Calculated properties

Compound & Space group & System & Theory & Remark & Spin density integrated over the atom's Voronoi cell [electrons] \\
\hline
diamond cubic Si & Fd-3m & C on Si's site next to interstitial F, charge 0, spin 1/2, about Cs symmetry, nucleus: Si with 1 F at 1.75 Å and 3 Si at 2.33 Å, 3.54 Å from the atom with the most spin & r2SCAN on HSE06 geometries & this charge is never the stable one; probably depends on the cell's size & 0.009 \\